At the G0W0@ωB97X-D3(BJ)//ωB97X-D3(BJ) level, gaseous Mg(OH)(OEt) (name: ethoxo(hydroxo)magnesium) (remark: not checked against measurements) shows an electron binding energy of occupied level 2, numbered downward from the highest with degenerate levels taken together of 11.0 eV, an electron binding energy of occupied level 3, numbered downward from the highest with degenerate levels taken together of 13.1 eV, an electron binding energy of occupied level 4, numbered downward from the highest with degenerate levels taken together of 14.0 eV, an electron binding energy of occupied level 5, numbered downward from the highest with degenerate levels taken together of 15.4 eV, an electron binding energy of occupied level 6, numbered downward from the highest with degenerate levels taken together of 15.7 eV and an electron binding energy of occupied level 7, numbered downward from the highest with degenerate levels taken together of 16.1 eV. At the G0W0@ωB97X-D3(BJ)//ωB97X-D3(BJ) level, gaseous ZnEt(SH) (name: ethyl(sulfanyl)zinc) (remark: not checked against measurements) shows an electron binding energy of occupied level 2, numbered downward from the highest with degenerate levels taken together of 9.7 eV, an electron binding energy of occupied level 3, numbered downward from the highest with degenerate levels taken together of 11.5 eV, an electron binding energy of occupied level 4, numbered downward from the highest with degenerate levels taken together of 12.6 eV, an electron binding energy of occupied level 5, numbered downward from the highest with degenerate levels taken together of 13.0 eV, an electron binding energy of occupied level 6, numbered downward from the highest with degenerate levels taken together of 13.6 eV and an electron binding energy of occupied level 7, numbered downward from the highest with degenerate levels taken together of 14.6 eV.